formula, space group, case, functional, remark, static dielectric constant κ, measured
Na1 O1, "C2/m, no. 12", -, r2SCAN, -, 5, -
Cd1 Mg4 O6 Zn1, "P-3m1, no. 164", -, PBEsol, -, 14, -
Al1 Mg1 Rh1 Ti1, "F-43m, no. 216", -, PBEsol, -, 42, -
RbNaZn2P2, P4mm, -, PBEsol, doubtful, 16, -
HfZr2TiO8, P-42m, -0.5% biaxial strain in the (100) plane, r2SCAN, -, 29, -
Cl1 O2 Rb1, "Cmcm, no. 63", lattice parameters set to CsO2Cl values, PBEsol, doubtful: two programs disagree under PBEsol, 13, -
Mg3 Te4 Zn1, "P-43m, no. 215", (111) plane strained biaxially by +4.5%, PBEsol, -, 10, -
H6 Os1 Th1, "R-3m, no. 166", external pressure of 6 GPa, r2SCAN, -, 37, -
CdInAlSe3Te, P1, +2.4% uniaxial strain along [100], PBEsol, doubtful, 11, -
Ag2 Be1 S4 Si1, "I-4, no. 82", -, PBEsol, -, 9, -
Cd1 Te3 Zn2, "Cc, no. 9", (001) plane strained biaxially by -1.5%, PBEsol, doubtful, 11, -
Cs2 F6 Pb1 Zn1, "Fm-3m, no. 225", lattice parameters set to Rb2PbZnF6 values, PBEsol, -, 11, -
Cd1 Mg1 S1 Se1, "P1, no. 1", -, PBEsol, -, 10, -
H1 Na1 S1, "P21/m, no. 11", -, r2SCAN, -, 7, -
Cs5 K3 S2 Se2, "Cm, no. 8", -, PBEsol, -, 7, -
Cd1 Mg3 O4, "Pmmm, no. 47", under uniaxial strain of +0.75% in the [100] direction, r²SCAN+D3(BJ), -, 16, -
Be1 Mg3 S4, "I-42m, no. 121", -, PBEsol, -, 7, -
Be2 Mg1 S4 Zn1, "P-42m, no. 111", -, PBEsol, -, 8, -
Cl1 F6 K1, "R-3, no. 148", under uniaxial strain of +1.5% in the [11-20] direction, PBEsol, -, 14, -
Ba1 Ca1 S4 Sr2, "Cmmm, no. 65", -, PBEsol, -, 12, -
Be1 S5 Zn4, "I-4m2, no. 119", (001) plane strained biaxially by +1.2%, r2SCAN, -, 9, -
LiZrRuAs, F-43m, -, PBEsol, -, 34, -
F6 Mg1 Pd1, "Fm-3m, no. 225", -, PBEsol, -, 5, -
Al1 In1 Mg1 Se4, "I-4, no. 82", (110) plane strained biaxially by +1.5%, r2SCAN, -, 8, -
Cs1 Ga1 H1 P1, "P3m1, no. 156", -, r²SCAN+D4, -, 10, -
SrAs2O6, C2/m, on the lattice of SrV2O6, PBEsol, -, 15, -
Al2 O6 Sn1 Sr1, "R-3, no. 148", -, r2SCAN, -, 9, -
mazorite (Ba3P2O8), -, -, PBEsol, -, 16, -
In2 Li2 S1 Se4 Zn1, "Cm, no. 8", -, PBEsol, -, 10, -
zinc-blende ZnS, "F-43m, no. 216", -, BLYP+D3(BJ), -, 9, "static permittivity = 8 (cubic, 298 K)"
Cu1 Nb1 O3, "C2/m, no. 12", (001) plane strained biaxially by +0.8%, r2SCAN, doubtful, 18, -
Ga3 Ge2 O14 Sb1 Sr3, "P321, no. 150", -, r2SCAN, -, 13, -